{"formula": "bare InSb(110)", "case": "reaction H2S(g) → SH* + H* (dissociative adsorption; SH goes to the In atom and H to the Sb atom) at two bonded surface atoms (bare In and bare Sb), 1.80 nm² simulation cell", "xc": "r²SCAN+rVV10", "S-In internuclear distance across the new bond in the optimized product structure [Å]": 2.43, "H-Sb internuclear distance across the new bond in the optimized product structure [Å]": 1.75}